Task: estimate the r2SCAN shifted to the HSE06 gap result for AgBO$_6$Si$_2$ (C2/c).
Answer: real part of the refractive index for E ∥ b at 589 nm 1.65, refractive index n$_a$ at 589 nm 1.65 and refractive index n for 589 nm light polarised normal to (001) 1.67

Task: estimate the DFT (r2SCAN) result for BaFeH$_8$Mg$_2$ (P$\bar{3}$m1).
Answer: Pugh ratio (K/G) 1.29, longitudinal speed of sound 5.77 km s⁻¹, transverse sound velocity 3.56 km s⁻¹, v$_m$ 3.93 km s⁻¹, Debye temperature θ$_D$ 539 K and theoretical minimum κ$_L$ 1.5 W/(m K)

Q: What does DFT (r2SCAN) give for Y6SnSi2 (Immm)?
A: The first-neighbor distance r(Si–Si) is 2.39 Å, the nearest-neighbour bond length d(Y–Si) is 2.88 Å and the nearest-neighbour bond length d(Y–Sn) is 3.17 Å.

Q: What does DFT (r2SCAN) give for As$_4$Ni$_7$Y$_3$ (C2/m)?
A: The ΔE$_f$ is -0.8 eV atom⁻¹.